compound, symmetry, theory, remark, E_form [eV atom⁻¹]
La2PbHfO6, "R3, no. 146", vdW-DF-C09, doubtful: it includes the strain energy of another functional's geometry, -3.27
V2CoGa, Immm, optB86b-vdW, doubtful: it includes the strain energy of another functional's geometry, -0.25